orthorhombic BaZn2Si2O7 (Cmcm) by HSE06 -> calculated largest spacing between adjacent energy levels near the Fermi level 5.254 eV, calculated energy separation between the highest filled and lowest empty states 5.254 eV
K2PbSSe (P21/m), (010) surface, 6.5 Å film by HISS -> calculated minimum direct band gap 3.024 eV
L12 MnNi3 by PBEsol -> DOS near E_F (about ±0.4 eV) 1.147 states/eV per atom, spin polarization near the Fermi level 18.48 %, G_VRH 104.0 GPa, VRH Young's modulus 266.2 GPa, elastic constant C11 284.6 GPa, elastic constant C12 160.5 GPa
trigonal barium magnesium germanide (Ba2Mg6Ge3) (P31m), neutral point defect V_Mg (10-fold site), 33-atom cell by r2SCAN+rVV10 -> DOS near E_F (about ±0.4 eV) 0.358 states/eV per atom
TiMoGe4 (C2/m), neutral Mo vacancy, 36-atom cell, from the pure elements by HSE06 (remark: doubtful: it includes the strain energy of another functional's geometry) -> E_form 3.20 eV
trigonal barium aluminum gallium oxide (Ba2Al3GaO8) (P3) by HSE06 -> average volume per atom 15.2 Å^3/atom
9R-barium ruthenium trioxide, point defect Pb_Ru (site 2 of 2), 1 in 6 by PBEsol -> substitutional energy 1.63 eV
α-germanium(II) selenide, point defect Mn_Ge, 1 in 16 by LDA -> net spin magnetic moment per cell 5 μ_B, largest atomic spin magnetic moment 4.309 μ_B